Computed values

Crystal  Space group  Theory  Atomic volume [Å3/atom]
ZrTiF4  Pm  vdW-DF3-opt2  12.7